Calculated properties

formula	space group	system	theory	remark	result
gas-phase reaction Rh(iPr-amd)(cod) + H2 → RhH(cod) + HiPr-amd	-	cod: 1,5-cyclooctadiene, iPr-amd: N,N'-diisopropylacetamidinato	PBE0-D3(BJ)	not checked against measurements; the saddle lies below the separated products; oxidative addition wasn't searched	ΔH^‡ at 298 K for one step, referenced to isolated reactants 62.0 kJ/mol; Eyring activation entropy of one step at 298 K and 1 bar, with separated reactants as reference -127 J/(mol K)
OH-terminated amorphous HfO$_{2}$ (6.7 OH nm⁻²)	-	Cl atom (in Cl4MoO; bonded to Mo, and to Hf of the surface) of reacted MoOCl4 (split into Cl3MoO (on O) and Cl (on Hf)), coverage 0.84 per nm²	r2SCAN on r2SCAN+rVV10 geometries	one small patch, and a learned potential made the glass; other products may be lower	Bader effective charge of chlorine in the ground state -0.70 e; Bader charge of Cl with the core hole (hole charge included) 0.03 e; Bader electron gain ΔN of the adsorbate in response to core ionization (overestimates the transferred charge) 0.16
the gas-phase dissociation Nb(NtBu)F3⁻ → NbF3⁻ + NtBu	-	-	ωB97M-V//ωB97X-D3(BJ)	not checked against measurements; a ground state's spin is unsure	0 K dissociation energy 5.32 eV
conversion of the ring species cyclo[CH(O)CHCHCHCHCHCHCH]* to cyclo[C(O)CHCHCHCHCHCHCH]* with release of H* onto Cu(111)	-	-	harmonic transition-state theory on RPBE//rev-vdW-DF2	-	log10 k$_{fwd}$ (s⁻¹) at 200 °C 9.3; log10 k$_{fwd}$ (s⁻¹) at 300 °C 10.1; log10 k$_{fwd}$ (s⁻¹) at 400 °C 10.7; log10 of the reverse rate constant in s⁻¹ at 300 °C, per site at unit coverages 4.7
free-standing (001) slab of tetragonal (P42/nmc) ZrO$_{2}$ with 6 cation layers	-	indexed on a 3.6 × 3.6 × 5.2 Å cell, with 1 HCl taken up on each face per 26 Å² cell	PBEsol on r2SCAN+rVV10 geometries	not checked against measurements; the film left that phase as it relaxed, and what it became depends on the search	slab energy in excess of the bulk crystal and free HCl at 0 K, divided by the total area of both surfaces 0.240 J/m^2; formation energy relative to monoclinic P21/c bulk and gas-phase HCl at 0 K 143.1 meV per cation; binding energy per adsorbed HCl relative to the pristine film (negative for favorable binding) -1.797 eV
gaseous ScCl2	-	name: scandium dichloride	ωB97X-D3(BJ)	-	zero-point vibrational energy 0.053 eV
pristine Ru(0001) compared to a-HfO$_{2}$ with a surface OH density of 6.7 per nm²	-	initial uptake of (cyclopentadienyl)tris(dimethylamido)hafnium after the inhibitor benzaldehyde (100 Pa; a full layer wherever it stays), precursor at 10 Pa	transition-state theory on optB88-vdW//r2SCAN+rVV10 (no better than guessing on published processes)	r2SCAN+rVV10 missed its lab check on sticking probabilities; first steps on ideal surfaces, not a film's selectivity; one patch of a glass that a learned potential made; this approach missed its lab check on selectivity; uptake on Ru(0001) may be too high	log10 of the ratio of the uptake rate on Ru(0001) to that on HfO$_{2}$ at 150 °C -11.4; log10 of the ratio of the uptake rate on Ru(0001) to that on HfO$_{2}$ at 250 °C -11.3; log10 of the ratio of the uptake rate on Ru(0001) to that on HfO$_{2}$ at 350 °C -11.2
amorphous oxide with a metal composition of In:Ga:Zn = 3:1:1	-	Ga atom (bonded to 4 O; 2.40 Å from the defect) at interstitial H (charge +1; as a hydroxyl; nearest metals Ga at 2.4 Å, Zn at 2.7 Å, Zn at 2.8 Å, Zn at 2.9 Å and Ga at 3.0 Å)	HSE06 on r2SCAN geometries	such values missed their lab check; a learned potential made the glass	⁷¹Ga quadrupolar coupling constant C_Q 19.8 MHz
the gas-phase reaction GeCl4(NMe3) → GeCl4 + NMe3	-	-	ωB97M(2)//PBE0-D3(BJ)	not checked against measurements	bond dissociation enthalpy at 298 K 23.3 kJ/mol
orthorhombic Sb2Se3	Pnma	Y on Sb's site, on the 4c site with 6 Se neighbours at a mean 2.95 Å	r2SCAN+rVV10	-	yttrium Bader net charge at a total defect charge of +2 1.95 e; yttrium Bader net charge at a total defect charge of 0 1.95 e; yttrium Bader net charge at a total defect charge of -2 1.92 e
bixbyite yttrium sesquioxide	-	F$_{O}$, charge -1	r²SCAN	-	Bader charge of one Y atom 1.9 Å from the defect center (lower value of the 2 types at that distance) 2.04 e; Bader charge on a single Y atom at 1.9 Å from the defect centre, the higher of 2 distinct values there 2.11 e; Q_O (Bader, single atom at r = 2.7 Å from the defect centre) -1.46 e; mean QTAIM charge q(O) of 3 atoms 2.9 Å from the centre of the defect -1.45 e; Q_Y (Bader, single atom at r = 3.1 Å from the defect centre) 2.03 e; Q_Y (Bader, single atom at r = 3.2 Å from the defect centre) 2.23 e
the gas-phase reaction Al(CH2CHCH2)(N(CH3)2)2 → Al(CH2CHCH)(N(CH3)2) + HN(CH3)2	-	-	ωB97M(2)//PBE0-D3(BJ)	the same calculation in ωB97M-V missed its lab check on main-group barriers; the saddle lies below the separated products	ΔH‡ at 298 K for one step 154.8 kJ/mol